First-principles data

[r2SCAN+rVV10] a (100) superlattice of anatase TiO2 and SiO2, 1 and 1 cation planes in turn, stress-free, space group P21/m (remark: not checked against measurements): average distance from Si to its bonded neighbors = 1.779 Å, min. Si bond length = 1.719 Å, effective coordination number of Si = 5.9, largest Si displacement magnitude u_max from ideal positions = 0.15 Å, average distance from Ti to its bonded neighbors = 1.925 Å, min. Ti bond length = 1.881 Å
[r2SCAN+rVV10] TiO2 in the anatase structure with Ti-site substitution of 3 Si per 8 f.u., one quasi-random cell, stress-free, space group P2 (remark: not checked against measurements): average distance from Si to its bonded neighbors = 1.795 Å, min. Si bond length = 1.780 Å, effective coordination number of Si = 6, largest Si displacement magnitude u_max from ideal positions = 0.09 Å, average distance from Ti to its bonded neighbors = 1.934 Å, min. Ti bond length = 1.897 Å
[r2SCAN+rVV10] the 180° domain wall on (10-10) in wurtzite SiC, the zigzag inversion boundary IDB*, at -2% biaxial strain across the polar axis: Si mean bond length (domain interior) = 1.862 Å, l_av(Si), domain wall = 1.852 Å, avg. Si bond length, DW migration TS = 1.841 Å